Calculated properties

Q: What does r2SCAN+rVV10 give for iron(II) pyroborate (#2)?
A: The cohesive energy is 6.10 eV atom⁻¹.

Task: estimate the r²SCAN result for tricesium arsenide (#185).
Answer: cohesive energy 1.65 eV atom⁻¹

Task: estimate the r2SCAN+rVV10 result for CsCl-type TlBr (Pm-3m).
Answer: cohesive energy 2.87 eV atom⁻¹
Experimentally, TlBr (Pm-3m) has a cohesive energy of 111.5 kcal/mol (experimental atomization energy per formula unit).

Task: estimate the diffusion Monte Carlo result for NaCl-type lithium bromide (based on the r2SCAN crystal structure).
Answer: cohesive energy 3.29 eV atom⁻¹
Measurements on it find a cohesive energy of 3.23 eV per atom (NaCl type).

Task: estimate the r²SCAN result for orpiment (arsenious sulfide) (#14).
Answer: cohesive energy 3.07 eV atom⁻¹
In experiments on As2S3 (phase not stated), the cohesive energy is 3.32 eV per atom (heats of formation).

Task: estimate the r²SCAN result for MoNa$_{3}$O$_{4}$Cl (#129).
Answer: cohesive energy 4.59 eV atom⁻¹

Q: What does r2SCAN+rVV10 give for cubic disilver tungstate?
A: The cohesive energy is 5.13 eV atom⁻¹.

Q: What does r2SCAN+rVV10 give for β-brass (CuZn) (Pm-3m)?
A: The cohesive energy is 3.02 eV atom⁻¹.

Q: What does r²SCAN give for gadolinium ferroborate (#155)?
A: The cohesive energy is 6.24 eV atom⁻¹.

Task: estimate the r²SCAN result for rhenium tetraboride (#194).
Answer: cohesive energy 6.61 eV atom⁻¹

Q: What does RPA give for Heusler MnRh$_{2}$Ge (#225) (based on the r2SCAN crystal structure)?
A: The cohesive energy is 4.97 eV atom⁻¹.

Task: estimate the r2SCAN+rVV10 result for Co2TiGa (Fm-3m).
Answer: cohesive energy 5.00 eV atom⁻¹